Q: What does revPBE give for the (10-10) facet of wurtzite mercury(II) telluride (16.0 Å slab)?
A: The electron affinity is 4.5 eV.
In the lab, HgTe (F-43m) shows an electron affinity of 5.5 eV.

Task: estimate the WC result for the (10-10) surface of wurtzite CdSe (space group P63mc) (15.2 Å film).
Answer: electron affinity 4.8 eV
As measured, CdSe (wurtzite, P63mc) has an electron affinity of 4.95 eV (300 K).